Computed values

tungsten ditelluride (WTe2), atomically thin sheet, biaxial strain ε_∥ = +0.5% by DFT-PBEsol -> calculated E_gap 1.17 eV